* LaRhSi3 (#107), same cell size and shape as LaRhGe3: PBEsol mean distance to the nearest neighbour 2.585 Å, mean distance from the Si site to its first shell of neighbours 2.546 Å